Cd₂Hg₄SeS₅ (P1) was studied in HSE06 (remark: doubtful: it includes the strain energy of another functional's geometry), where its ΔE_mix vs. Cc CdHg₂Se₃ and Cc CdHg₂S₃ equals 4.624 meV/atom.